Computed values

We ran HSE06 on the MgSc2SnO6 (10-10) surface (No. 164) (d_slab = 8.7 Å) and found that its mean distance to the nearest neighbour is 1.990 Å, its distance between the film's outermost nuclei is 7.559 Å and its shortest distance between two atoms is 1.831 Å.
We ran HSE06 on the CsPbAs (010) surface (No. 160) (d_slab = 6.5 Å) and found that its mean distance to the nearest neighbour is 2.968 Å, its distance between the film's outermost nuclei is 5.742 Å and its shortest distance between two atoms is 2.681 Å.
We ran r2SCAN+D3(BJ) on a 2D slab of HfPt4S4Se6 (No. 8) (1L) and found that its mean distance to the nearest neighbour is 2.453 Å, its height between the outermost atoms is 3.266 Å, its lattice constant a is 3.640 Å and its lattice constant b is 30.82 Å.
When a 2D slab of Sb2SeTe2 (No. 2) (2L) is calculated with r2SCAN+D3(BJ), the mean distance to the nearest neighbour is 2.920 Å, the height between the outermost atoms is 17.58 Å and the mean spacing of the layers is 10.18 Å.
When the CoNi2Cu2 (10-10) surface (No. 164) (d_slab = 8.6 Å) is calculated with r2SCAN, the mean distance to the nearest neighbour is 2.419 Å, the distance between the film's outermost nuclei is 7.736 Å and the shortest distance between two atoms is 2.371 Å.
When the CoNi2Cu2Al5 (110) surface (No. 99) (d_slab = 8.2 Å) is calculated with r2SCAN, the mean distance to the nearest neighbour is 2.459 Å, the distance between the film's outermost nuclei is 6.416 Å and the shortest distance between two atoms is 2.369 Å.
When the Ag2PO4 (001) surface (No. 70) (d_slab = 11.8 Å) is calculated with PBEsol, the mean distance to the nearest neighbour is 1.714 Å, the distance between the film's outermost nuclei is 10.93 Å and the shortest distance between two atoms is 1.537 Å.
We ran PBEsol on a (001)-oriented film of ScZrBi (approximately 8 Å thick, indexed in the ordered unit cell, with Hf on the outermost Sc sites) and found that its mean distance to the nearest neighbour is 3.004 Å, its height between the outermost atoms is 5.167 Å and its distance from a replaced site to the nearest atom of the rest of the film is 3.013 Å.